DFT results

HSE gives bromine on the chlorine site in Tl2TiFCl4 [P4/mmm, #123] (substitution level 1/16) a substitution energy E_sub of 0.36 eV. GGA-PBEsol gives nickel on a lattice site in bcc Ta (substitution level 1/32) a substitution energy E_sub of 0.07 eV. PET-OMAD-S+D3(BJ) (machine-learned potential) gives Bi substituting for Se (site 5 of 5) in TiPt3S3Se5 [Cm] (1 in 10) a substitution energy E_sub of 0.48 eV. GGA-PBEsol predicts that sulfur on the arsenic site (site 1 of 2) in Ga3NPAs [Cm, #8] (substitution level 1/6) has a substitution energy E_sub of -0.46 eV.